First-principles data

In3Al2As4Bi (space group #160); MACE-MPA-0 (machine-learned potential); C44 14.34 GPa
TiNaSSe (space group #25); LDA; cell volume per atom 24.7 A^3/atom
NbTaO5 (space group #31); HSE06@PBE; calculated lowest direct bandgap 4.671 eV
AuSbO2 (space group #156); MACE-MPA-0 (machine-learned potential); cell volume per atom 17.3 A^3/atom
ordered Ta0.25Nb0.75Co2 (space group #160), +1.5% biaxial strain in the (0001) plane; CHGNet 0.3.0 (machine-learned potential); E(ε) − E(0) 4.204 meV/atom; mean biaxial stress (tension positive) 3.264 GPa
CdHgSeTe (space group R3m), -0.5% uniaxial strain along [0001]; PBEsol; cell volume per atom 31.5 A^3/atom
Ge5Si (space group #44); MACE-MPA-0 (machine-learned potential); cell volume per atom 22.8 A^3/atom
IrTiO3 (space group #146); PBE; electronic DOS in a window of about ±0.2 eV centered on the Fermi energy 0.907 states/eV per atom; maximum local spin moment 0.252 Bohr magnetons